Calculated properties

At the scalar-relativistic Hartree-Fock level, an isolated pair of neutral Ti and Y atoms (lowest electronic state found, head-on collision, by centre-of-mass energy) (remark: not checked against measurements) shows a minimum internuclear distance at a collision energy of 3 eV of 2.065 Å, a minimum internuclear distance at a collision energy of 10 eV of 1.670 Å, a minimum internuclear distance at a collision energy of 30 eV of 1.364 Å, a minimum internuclear distance at a collision energy of 100 eV of 1.063 Å, a minimum internuclear distance at a collision energy of 300 eV of 0.815 Å and a minimum internuclear distance at a collision energy of 1000 eV of 0.571 Å.
According to scalar-relativistic Hartree-Fock, an isolated system of one neutral lanthanum atom and one neutral thallium atom (lowest state found, impact parameter b = 0, vs. E<sub>cm</sub>) (remark: not checked against measurements; lacks spin-orbit coupling, which matters here) has a minimum internuclear distance at a collision energy of 1 eV of 2.534 Å, a minimum internuclear distance at a collision energy of 3 eV of 2.329 Å, a minimum internuclear distance at a collision energy of 10 eV of 2.005 Å, a minimum internuclear distance at a collision energy of 30 eV of 1.675 Å and a minimum internuclear distance at a collision energy of 100 eV of 1.328 Å.
At the scalar-relativistic LDA level, an isolated system of one neutral titanium atom and one neutral lutetium atom (lowest state found, impact parameter b = 0, vs. E<sub>cm</sub>) (remark: not checked against measurements) shows a minimum internuclear distance at a collision energy of 1 eV of 1.738 Å, a minimum internuclear distance at a collision energy of 3 eV of 1.650 Å, a minimum internuclear distance at a collision energy of 10 eV of 1.490 Å, a minimum internuclear distance at a collision energy of 30 eV of 1.290 Å, a minimum internuclear distance at a collision energy of 100 eV of 1.043 Å and a minimum internuclear distance at a collision energy of 300 eV of 0.828 Å.
According to scalar-relativistic r2SCAN, an isolated system of one neutral krypton atom and one neutral molybdenum atom (lowest state found, impact parameter b = 0, vs. E<sub>cm</sub>) (remark: not checked against measurements) has a minimum internuclear distance at a collision energy of 1000 eV of 0.640 Å and a minimum internuclear distance at a collision energy of 3000 eV of 0.4603 Å.
According to scalar-relativistic MP2, an isolated pair of neutral Te and I atoms (lowest electronic state found, head-on collision, by centre-of-mass energy) (remark: not checked against measurements) has a minimum internuclear distance at a collision energy of 1 eV of 2.131 Å, a minimum internuclear distance at a collision energy of 3 eV of 2.039 Å, a minimum internuclear distance at a collision energy of 10 eV of 1.852 Å, a minimum internuclear distance at a collision energy of 30 eV of 1.609 Å, a minimum internuclear distance at a collision energy of 100 eV of 1.294 Å and a minimum internuclear distance at a collision energy of 300 eV of 1.019 Å.
At the scalar-relativistic r2SCAN level, an isolated system of one neutral germanium atom and one neutral gold atom (lowest state found, impact parameter b = 0, vs. E<sub>cm</sub>) (remark: not checked against measurements) shows a minimum internuclear distance at a collision energy of 1 eV of 1.801 Å, a minimum internuclear distance at a collision energy of 3 eV of 1.731 Å, a minimum internuclear distance at a collision energy of 10 eV of 1.587 Å, a minimum internuclear distance at a collision energy of 30 eV of 1.395 Å, a minimum internuclear distance at a collision energy of 100 eV of 1.151 Å and a minimum internuclear distance at a collision energy of 300 eV of 0.917 Å.
At the scalar-relativistic CCSD(T) level, an isolated system of one neutral cobalt atom and one neutral indium atom (lowest state found, impact parameter b = 0, vs. E<sub>cm</sub>) (remark: not checked against measurements) shows a minimum internuclear distance at a collision energy of 100 eV of 1.098 Å and a minimum internuclear distance at a collision energy of 300 eV of 0.848 Å.
According to scalar-relativistic ωB97M-V, an isolated pair of neutral Ti and Kr atoms (lowest electronic state found, head-on collision, by centre-of-mass energy) (remark: not checked against measurements) has a minimum internuclear distance at a collision energy of 1000 eV of 0.554 Å and a minimum internuclear distance at a collision energy of 3000 eV of 0.384 Å.
At the scalar-relativistic MP2 level, an isolated pair of neutral Ne and Ca atoms (lowest electronic state found, head-on collision, by centre-of-mass energy) (remark: not checked against measurements) shows a minimum internuclear distance at a collision energy of 1000 eV of 0.3905 Å and a minimum internuclear distance at a collision energy of 3000 eV of 0.2376 Å.
According to scalar-relativistic MP2, an isolated system of one neutral arsenic atom and one neutral thallium atom (lowest state found, impact parameter b = 0, vs. E<sub>cm</sub>) (remark: not checked against measurements; lacks spin-orbit coupling, which matters here) has a minimum internuclear distance at a collision energy of 1 eV of 1.995 Å, a minimum internuclear distance at a collision energy of 3 eV of 1.866 Å, a minimum internuclear distance at a collision energy of 10 eV of 1.661 Å, a minimum internuclear distance at a collision energy of 30 eV of 1.434 Å and a minimum internuclear distance at a collision energy of 100 eV of 1.171 Å.
According to scalar-relativistic PBE0, an isolated system of one neutral xenon atom and one neutral tungsten atom (lowest state found, impact parameter b = 0, vs. E<sub>cm</sub>) (remark: not checked against measurements) has a minimum internuclear distance at a collision energy of 300 eV of 1.016 Å, a minimum internuclear distance at a collision energy of 1000 eV of 0.756 Å and a minimum internuclear distance at a collision energy of 3000 eV of 0.556 Å.
According to scalar-relativistic r2SCAN, an isolated system of one neutral neon atom and one neutral sulfur atom (lowest state found, impact parameter b = 0, vs. E<sub>cm</sub>) (remark: not checked against measurements) has a minimum internuclear distance at a collision energy of 1 eV of 2.045 Å, a minimum internuclear distance at a collision energy of 3 eV of 1.684 Å, a minimum internuclear distance at a collision energy of 10 eV of 1.273 Å, a minimum internuclear distance at a collision energy of 30 eV of 1.016 Å, a minimum internuclear distance at a collision energy of 100 eV of 0.774 Å and a minimum internuclear distance at a collision energy of 300 eV of 0.577 Å.
According to scalar-relativistic Hartree-Fock, an isolated system of one neutral sulfur atom and one neutral mercury atom (lowest state found, impact parameter b = 0, vs. E<sub>cm</sub>) (remark: not checked against measurements) has a minimum internuclear distance at a collision energy of 1000 eV of 0.605 Å and a minimum internuclear distance at a collision energy of 3000 eV of 0.4235 Å.
According to scalar-relativistic MP2, an isolated pair of neutral Mg and Re atoms (lowest electronic state found, head-on collision, by centre-of-mass energy) (remark: not checked against measurements; lacks spin-orbit coupling, which matters here; less sure, as one determinant describes the pair poorly) has a minimum internuclear distance at a collision energy of 1 eV of 2.450 Å.
According to scalar-relativistic MP2, an isolated system of one neutral niobium atom and one neutral silver atom (lowest state found, impact parameter b = 0, vs. E<sub>cm</sub>) (remark: not checked against measurements) has a minimum internuclear distance at a collision energy of 1000 eV of 0.690 Å and a minimum internuclear distance at a collision energy of 3000 eV of 0.4879 Å.
According to scalar-relativistic Hartree-Fock, an isolated pair of neutral O atoms (lowest electronic state found, head-on collision, by centre-of-mass energy) (remark: not checked against measurements) has a minimum internuclear distance at a collision energy of 1 eV of 0.985 Å, a minimum internuclear distance at a collision energy of 3 eV of 0.940 Å, a minimum internuclear distance at a collision energy of 10 eV of 0.852 Å, a minimum internuclear distance at a collision energy of 100 eV of 0.571 Å, a minimum internuclear distance at a collision energy of 300 eV of 0.416 Å and a minimum internuclear distance at a collision energy of 1000 eV of 0.2494 Å.